Computed values

Within ωB97X-D3(BJ), gaseous NbCl4(OiPr)⁻ (doublet, anion of: tetrachloro(isopropoxo)niobium) is found to have a maximum Hirshfeld spin population ρs(Cl) of 0.06 and a Hirshfeld spin population of the OiPr group of -0.01.